According to r2SCAN, a Zn atom (bonded to 4 O; 2.50 Å from the defect) at interstitial H (charge -1; as a hydroxyl; nearest metals Zn at 2.5 Å, Zn at 2.5 Å, Zn at 2.5 Å, Zn at 2.8 Å and Ga at 3.2 Å) in a-InGaZnO (In:Ga:Zn = 1:1:4) (remark: such values missed their lab check; a learned potential made the glass; it may ionize in a larger cell; metals trap two of the electrons, and in HSE06 such forms are almost never as stable as charge +1; the sign means little, as η is near 1) has a zinc-67 quadrupolar coupling C_Q of -15.2 MHz and a quadrupole asymmetry parameter η of 0.97.

According to ωB97X-D3(BJ), gaseous Co(CO)2(NO)(NMe3)⁺ (doublet, cation of: dicarbonyl(nitrosyl)(trimethylamine)cobalt) has a min. Co-C distance (centre to ligand) of 1.936 angstrom, a max. central atom-ligand distance d(Co-C) of 1.960 angstrom, a min. Co-N distance (centre to ligand) of 1.809 angstrom, a max. central atom-ligand distance d(Co-N) of 2.067 angstrom, a carbon–cobalt–carbon angle of 98 degrees and a smallest angle subtended at cobalt by its carbon and nitrogen neighbours of 101 degrees.

According to RPBE, an isolated P adatom on Au(111) (remark: not checked against measurements) has an adatom adsorption energy, E_ads = E(slab+atom) − E(slab) − E(atom) of -3.236 eV.

At the optB88-vdW//rev-vdW-DF2 level, the reaction Hf(CH3O)(MeCp)2(NH2)* → Hf(MeCp)2(NH2)* + CH3O* on Hf/N-terminated HfN(100) (remark: the same calculation in rev-vdW-DF2 missed its lab check) shows an activation barrier relative to the adsorbed reactant of 1.23 eV.

At the rev-vdW-DF2 level, MoOCl4(ads) → MoOCl3(ads) + Cl(ads) on Mo(321) at a Si precoverage of 5.4 nm⁻² (supercell area of 1.11 nm²) (remark: further bonds break past the saddle) shows a molybdenum-chlorine distance in the activated complex (bond being broken) of 3.00 angstrom, a rigid-slab imaginary frequency at the first-order saddle point, given as a positive number of 86 1/cm, a q_Bader(ads) at the TS of -2.22 e and a ZPE correction to E_a,fwd of -0.02 eV.

At the r2SCAN level, Au diffusing by the vacancy mechanism in orthorhombic titanium monosilicide in Pnma (replacing silicon, paired with a silicon vacancy, with b < c < a) shows a QTAIM charge of Au in the ground-state configuration of -1.76 e, an Au magnetic moment in the lowest-energy configuration of 0 μB, a defect relaxation volume in the ground state of 3.3 Å3, a minimum Au-Si distance in the ground state of 2.44 angstrom and a minimum Au-Ti distance in the ground state of 2.59 angstrom.

According to a mean-field microkinetic model on r2SCAN+rVV10//rev-vdW-DF2 (worse than guessing on published processes), thermal ALD of Rh on Rh(111) using RhF6 and CH3CH2OH (doses: 10 Pa for 2 s then 100 Pa for 10 s, with 5 s purges) (remark: this model missed its lab check; saturation is unsure, as dense layers rebuild the surface; the slab's lower magnetic state isn't used; self-limited growth, with solid C favoured; the outcome rests on a by-product's vapour pressure, which is very unsure) has a net Rh growth per cycle at 200 °C of 0.41 atoms/nm².

At the TASK level, the arsenic vacancy with an added hydrogen atom near the interface of Al2O3 deposited on cation-terminated In0.5Ga0.5As(001) (7.9 Å into the In0.5Ga0.5As from interface 1, its upper cation-terminated (001) face against Al2O3) (remark: one site in one model; one charge is only metastable; the same calculation in HSE06 missed its lab check) shows an ε(+2/0) − E_VBM, In0.5Ga0.5As of -0.08 eV and an ε(+1/0) − E_VBM, In0.5Ga0.5As of -0.35 eV.

According to HISS + one-dimensional multiphonon theory with HSE06 coupling, Cu at the B position in cubic boron arsenide (spin magnetic moments of 2 and 1 μB in charge states 0 and -1, respectively) (remark: the spin is unsure; from an extrapolated curve; other routes probably dominate; such values missed their lab check badly, and real capture can be far faster) has a direct nonradiative multiphonon hole capture cross section at room temperature, initial charge state -1 of 1.9e-19 cm².

According to r2SCAN+rVV10, initially bare amorphous HfO2, after adsorbing 5.0 HBr per nm² (1.20 nm² cell) (remark: a rebuilt layer, which a real surface needn't reach; from a provisional projection; one patch of a glass that a learned potential made) has an average Br–Hf ICOHP of added Br bonded to 2 Hf of -2.93 eV and a mean ICOBI per Br–Hf bond, added Br with 2 Hf neighbours of 0.49.

At the HSE06 level, Hf on Si's site next to a vacancy of N in beta-Si3N4 in P63/m (charge 0, spin 1/2, on the N site with 3 Si at a mean 1.73 Å, about Cs symmetry, nucleus: N with 3 Si at 1.72 to 1.73 Å, 3.82 Å from the atom with the most spin, mean of 2 alike) shows a N_p↑ − N_p↓ in the atom's PAW sphere of 0.009 electrons.

At the r2SCAN ΔSCF level, a Ga atom (neighbours O at 1.84, 1.86, 1.86 and 1.89 Å; nearest metal Ga at 3.02 Å) in amorphous In-Ga oxide (In:Ga = 2:1) (defect-free, quenched sample 8) (remark: not checked against measurements; a learned potential made the glass) shows a Ga 2p XPS binding energy shift vs. the mean over Ga atoms in the defect-free film of 0.14 eV.

At the rev-vdW-DF2 level, NbCl5 adsorbed on Si-terminated NbSi2(10-12) precovered with 16.9 Nb per nm² (1.53 nm² cell) (remark: the surface itself rearranges; the layer rearranges into a lower form than its reference; an adsorbed state may be short-lived; it may split as it lands; the layer is metastable) shows a shortest Nb-Nb bond length at the adsorbate/surface interface of 2.86 angstrom, a nearest-neighbour Cl_ads–Nb_surf distance of 2.39 angstrom and a max. Nb-Cl bond length (adsorbate) of 2.66 angstrom.

According to PBEsol on HSE06 geometries, Bi on Ge's site next to a vacancy of Ge in diamond-cubic Ge in Fd-3m (at the measured lattice, charge 0, spin 1/2, about Cs symmetry, nucleus: Ge with 4 Ge at 2.45 to 2.46 Å, 4.18 Å from the atom with the most spin, mean of 2 alike) (remark: probably depends on the cell's size; sensitive to the k-mesh; rough, as it's sensitive to the k-mesh; the isotropic part lacks core polarization) has an a_iso(⁷³Ge) of -3.10 MHz and a ⁷³Ge dipolar hyperfine constant T (A∥ = a_iso + 2T) of -1.59 MHz.

According to ωB97M-V/C-PCM//B3LYP-D4, the aqueous-phase reaction of OH⁻ with Si(OH)3-SiF3 (Si cluster model) that breaks the Si-Si bond (extra explicit waters: 3, etchant: 1 M, mechanism: associative) (remark: this method missed its lab check) has a Gibbs free energy of association of the separated reactants into the reactant complex at 25 °C of -41.2 kJ/mol, a G(TS1) − ΣG(isolated reactants) at 25 °C (Si–O bond formation and 2 H transfers) of 5.8 kJ/mol, a G_rel of the 1st intermediate (adduct, T = 25 °C, referenced to separated reactants) of -41.4 kJ/mol, a G_rel of the second TS (Si–Si bond rupture, 25 °C, zero at the isolated reactants) of -34.0 kJ/mol, a relative free energy of the bond-cleaved second intermediate bearing a new group on its center (25 °C, sum of isolated reactants set to zero) of -86.2 kJ/mol and a G(Int3) − G(separated reactants) at 25 °C (Int3: bond cleaved, new group on the centre) of -7.4 kJ/mol.

At the HISS + one-dimensional multiphonon theory with HSE06 coupling level, a substitutional Os impurity at the Mg site (Os_Mg) in rock salt magnesia (total magnetic moment 0 μB for q = 0 and 1 μB for q = -1) (remark: such values missed their lab check badly, and real capture can be far faster) shows an electron capture cross section by direct multiphonon emission at room temperature for the defect in charge state 0 of 4e-18 cm².

According to DD-r2SCAN, Ge on C's site next to interstitial H in C in Fd-3m (net spin 0 μB at charge +1 and 1 μB at charge 0) (remark: it has rearranged away from the named sites; the pair isn't bound at some charges; from an extrapolated curve; such barriers missed their lab check, and real ones can be far lower) has a classical activation energy for electron capture at charge +1, from the CC diagram of 2.11 eV.

According to CCSD(T)//ωB97X-D3(BJ), the gas-phase dissociative electron attachment e⁻ + Ru(allyl)I(CO) → RuI(CO) + allyl⁻ (remark: not checked against measurements; some of this molecule's thresholds have a large triples correction; a ground state's spin is unsure) has a thermodynamic threshold energy at 0 K of 3.05 eV.

According to harmonic transition-state theory on RPBE//rev-vdW-DF2, the loss of one H atom from adsorbed CH3CH2OH to the Pt(111) surface, leaving CH3CH2O* and H* has a log10 of the reverse rate constant in s⁻¹ at 300 °C, per site at unit coverages of 12.5 and a reactive sticking coefficient at 300 °C (log10) of -11.7.

At the harmonic transition-state theory on rev-vdW-DF2 level, the reaction Zr(CH3)* + H* → Zr* + CH4* on Al-terminated D023-ZrAl3(110) (remark: this method missed its lab check on barriers; the saddle is only one stage's, and another may be higher; DFT didn't follow the whole path) shows a log10 of the reverse rate constant in s⁻¹ at 300 °C, per site at unit coverages of 9.7.

At the HSE06 (relaxed in HSE06) level, single hydrogen atom at an oxygen vacancy site in amorphous In-Sn-Zn oxide, cation ratio In:Sn:Zn = 4:1:1 (remark: a learned potential made the glass; not checked against measurements; in r2SCAN it would probably ionise first at some sites) shows a site-to-site variation (standard deviation) of the lowest single-step migration energy, H moving among metals at charge +1 of 0.67 eV and a σ(E_m,min) over sites, metal-bound H → OH, q = +1 of 0.36 eV.

At the harmonic transition-state theory on RPBE//rev-vdW-DF2 level, the reaction Ir(C2H4)2(acac)* → Ir(C2H4)(acac)* + C2H4* on Ir(211) precovered with 2.2 B per nm² (1.82 nm² cell, acac: acetylacetonate) (remark: it may split as it lands; DFT didn't follow the whole path; may be too fast, as any rise to the separated fragments isn't counted) shows a log10 of the rate constant of the forward reaction in s⁻¹ at 200 °C of 11.4, a log10 of the rate constant of the forward reaction in s⁻¹ at 300 °C of 11.8 and a log10 of the rate constant of the forward reaction in s⁻¹ at 400 °C of 12.1.

According to PBEsol on r2SCAN geometries, an added Ti atom in organosilicate glass (SiCOH), methyl-to-silicon ratio 2:3 (ground-state site in each structural model, averaged over models) (remark: not checked against measurements; the glass is a bond-switching model) has a trap level E_t − E_v (2+/+) of 2.01 eV.

At the PBEsol on r2SCAN+rVV10 geometries level, a substrate-free Hf0.5Zr0.5O2 film with a thickness of 6 cation layers, cut parallel to the (100) plane of the polar Pca21 crystal (polarization along c, Hf and Zr in alternating planes, 1×2 cell, clean surfaces, 2 Sc substituting for Hf and 1 O vacancy per 51 Å² cell, dopants in the central layers) (remark: not checked against measurements; the doped film is only metastable; includes a rearrangement of a face; its sign can depend on which middle layer the dopants took) shows a change in the vacuum-level step ΔE_vac due to doping (high-E_vac minus low-E_vac surface, labeled before doping) of -0.22 eV.

At the r2SCAN+rVV10 level, the SnS-type SiGeSeTe monolayer with an upper Si–Se sublayer and a lower Ge–Te sublayer (zero-polarization structure, full cell relaxation) (remark: not checked against measurements; the gap closes away from the polar form, so it's sensitive to the k-mesh) shows an energy relative to the polar phase of 208.46 meV per 4-atom cell.

At the r2SCAN ΔSCF on r2SCAN+rVV10 geometries level, an N atom (in C7H11NTi; bonded to 2 C and Ti) of the adsorbed product of the step O-H* + O-Ti(C5H5)(NMe2)2* → (O)2Ti(C5H5)(NMe2)* + HNMe2 (earlier: TiCp(NMe2)3 binds at O-H and loses NMe2 as HNMe2) on anatase TiO2(001) hydroxylated to 4.7 terminal OH groups/nm² (coverage 0.78 × 10¹⁴ cm⁻²) (remark: not checked against measurements; the real surface's full reconstruction is left out; the product may have lower forms) shows a core-level N 1s binding-energy shift (relative to N bonded to 2 C and Ti in gaseous TiCp(NMe2)3) of 0.14 eV, an initial-state part of the N 1s shift (relative to N bonded to 2 C and Ti in gaseous TiCp(NMe2)3) of 1.19 eV and a final-state (screening) part of the N 1s shift (relative to N bonded to 2 C and Ti in gaseous TiCp(NMe2)3) of -1.05 eV.

At the r2SCAN level, an O atom (bonded to 3 Ga; 4.00 Å from the defect) at an O vacancy (charge 0; the missing O was bonded to 2 In and 2 Ga; nearest metals Ga at 1.0 Å, Ga at 2.2 Å, In at 2.2 Å, In at 2.8 Å and Ga at 3.2 Å) in amorphous In-Ga oxide (In:Ga = 1:5) (remark: such values missed their lab check; a learned potential made the glass) shows an oxygen-17 quadrupolar coupling C_Q of 6.46 MHz and a quadrupole asymmetry parameter η of 0.27.

At the r2SCAN+rVV10 level, the reaction Cl* + H* → HCl(g) (recombinative desorption) at two bonded surface atoms (Ga-Cl and P-H) on GaP(110), otherwise clean (cell area 1.25 nm²) shows a saddle-point distance R(Cl···H) of the bond formed in the reaction of 1.57 angstrom, a TS bond length of the scissile P-H bond of 1.73 angstrom, a TS bond length of the scissile Ga-Cl bond of 2.46 angstrom and a lower bound for the imaginary frequency ν‡ at the saddle point of 705 1/cm.

According to HSE06 (partly with r2SCAN force constants) + T-matrix and Boltzmann transport, Ru on Al's site in zinc-blende AlP in F-43m (charge +1, no free-carrier scattering, 1e20 defects/cm³) (remark: the same calculation in r2SCAN missed its lab check on dopants that give free carriers; the defect's scattering is probably a little low) has a thermal conductivity (lattice part, 200 K) of 68.7 W/(m·K), a thermal conductivity (lattice part, 400 K) of 39.2 W/(m·K) and a thermal conductivity (lattice part, 600 K) of 28.1 W/(m·K).

According to r2SCAN, an O atom (bonded to 1 In, 2 Ga and 1 Zn; 2.69 Å from the defect) at an O vacancy (charge +2; the missing O was bonded to 1 In, 1 Ga and 2 Zn; nearest metals Ga at 2.0 Å, Zn at 2.1 Å, Zn at 2.5 Å, In at 2.7 Å and Ga at 3.5 Å) in a-InGaZnO (In:Ga:Zn = 1:3:2) (remark: such values missed their lab check; a learned potential made the glass; includes a lasting rearrangement of the glass) has an oxygen-17 quadrupolar coupling C_Q of 2.35 MHz and a quadrupole asymmetry parameter η of 0.15.

According to r2SCAN on HSE06 geometries, a substitutional vanadium impurity at the In site in bixbyite indium(III) oxide (charge 0, spin 1, on the In site with 6 O at a mean 2.19 Å, about C2 symmetry, nucleus: In with 6 O at 2.16 to 2.21 Å, 3.34 Å from the atom with the most spin, mean of 2 alike) (remark: the isotropic part lacks core polarization) has an isotropic part of the ¹¹⁵In hyperfine interaction of 84.2 MHz and a ¹¹⁵In dipolar hyperfine coupling T (A∥ = A_iso + 2T) of 0.85 MHz.

At the HSE06 ΔSCF on HSE06+D3(BJ) geometries level, an O atom (bonded to 1 H at 0.96 Å and 1 Al at 1.76 Å with an angle of 111°; 2.9 Å from the defect's centre; 0.9 Å into the amorphous Al2O3 from the interface) at an O dangling bond (backed by one Al) (charge -1; 1.7 Å into the amorphous Al2O3 from the interface) in a stack of monolayer WSe2 capped with amorphous Al2O3 (remark: atoms' shifts narrowly missed their lab check; one small model of the interface; includes a wider rearrangement of the stack; a bond of the stack has broken; the defect has rebonded away from its first site) shows a defect-induced shift in the O 1s binding energy of the same atom of -3.64 eV.